* CsFeMoO5 (P3121): DFT-r2SCAN magnetization M 0.00 Bohr magnetons per atom
* monoclinic Sr₂BC₅ (C2): r²SCAN+rVV10 magnetization M 0.00 Bohr magnetons per atom